Calculated properties

| Crystal | Symmetry | Case | Method | Remark | Result | experimental value |
|---|---|---|---|---|---|---|
| In4AlGaP2As4 | Cm | - | r²SCAN+D3(BJ) | - | energy of formation -0.40 eV/atom | - |
| Rb2InBr5 | P4/mmm | - | PBEsol+D3(BJ) | - | energy of formation -1.55 eV/atom | - |
| ScGe2NbO8 | I-4m2 | on the lattice of YGe2NbO8 | HSE06 hybrid DFT | - | theoretical smallest direct gap 4.688 eV | - |
| face-centered cubic Pt | - | - | HISS | - | density of states within about 0.2 eV of the Fermi level 1.336 states/eV per atom; mean Fermi velocity 5.248 10⁵ m/s | - |
| CsAgTe | P-6m2 | - | DFT-LDA | - | elastic Debye temperature 176.1 K | - |
| ordered Mg0.75Cd0.25S | P-43m | -1.5% uniaxial strain along [001] | DFT-LDA | - | theoretical smallest direct gap 2.418 eV | - |
| ordered ZnS0.5Te0.5 | P3m1 | - | PBE0-1/3 | - | theoretical smallest direct gap 2.504 eV | - |
| ScZrP2 | P4/mmm | - | BEEF-vdW | - | density of states within about 0.2 eV of the Fermi level 0.360 states/eV per atom; mean Fermi velocity 6.773 10⁵ m/s; shear modulus (Hill average) 74.07 GPa; Young's modulus (Hill average) 183.4 GPa; elastic constant C11 208.9 GPa; elastic constant C12 102.5 GPa | - |
| YBiO4 | C2/c | on the lattice of LaBiO4 | DD-r²SCANH | - | theoretical smallest direct gap 2.497 eV | - |
| zinc-blende Si0.5Ge0.5 | - | +3.6% uniaxial strain along [001] | GGA-PBEsol | - | energy relative to the unstrained cell 9.513 meV/atom; uniaxial stress, positive in tension 4.045 GPa | - |
| CaLaIr | P3m1 | - | r2SCAN meta-GGA | doubtful | phonon-limited resistivity at 300 K 58.8 μΩ cm | - |
| 2H-SiC | P63mc | -1.5% uniaxial strain along [0001] | r2SCAN meta-GGA | - | mean transverse strain 0.121 % | - |
| NbRh2Zn | Fmmm | - | HSE06 hybrid DFT | - | theoretical band gap 0.00 eV | - |
| ordered W0.125Mo0.875 | I4/mmm | - | PET-OMat-S (machine-learned potential) | - | volume 15.8 Å³/atom | - |
| ZnGa4As4S | R3m | - | r2SCAN meta-GGA | - | lattice constant a 3.977 Å; lattice constant c 48.60 Å; density 5.058 g/cm³; mean distance to the nearest neighbour 2.408 Å | - |
| In2Al5As6Bi | R3m | - | r2SCAN meta-GGA | - | volume 25.5 Å³/atom | - |
| Ta4WC2N3 | P3m1 | - | rSCAN | - | volume 10.8 Å³/atom | - |
| ordered LaIn0.5Ga0.5O3 | R-3 | - | r2SCAN meta-GGA | without LO-TO splitting | top optical phonon 680 cm-1 | - |
| FrCoF6 | R-3 | - | r2SCAN meta-GGA | - | lowest optical phonon at the zone centre (negative if imaginary) -123.4 cm⁻¹ | - |
| Ag2In2STe3 | C2 | at 1.5 GPa | SevenNet-l3i5 (machine-learned potential) | - | lowest optical phonon at the zone centre (negative if imaginary) 28.01 cm⁻¹ | - |
| LuZr4 | I4/m | on the lattice of ScZr4 | HSE06 hybrid DFT | - | theoretical band gap 0.00 eV | - |
| GeO2 | Ama2 | - | AM05 | - | theoretical band gap 3.88 eV | GeO2 (rutile, P42/mnm): band gap = 4.68 eV |
| TaMo2W3 | P4/mmm | - | MACE-MPA-0 (machine-learned potential) | - | shear modulus (Hill average) 131.1 GPa; Young's modulus (Hill average) 348.7 GPa; elastic constant C11 558.0 GPa; elastic constant C12 233.1 GPa; elastic constant C13 232.3 GPa; elastic constant C33 570.6 GPa | - |
| Cs2SrPb2Se4 | C2/m | -1.5% biaxial strain in the (001) plane | SevenNet-l3i5 (machine-learned potential) | - | volume 38.2 Å³/atom | - |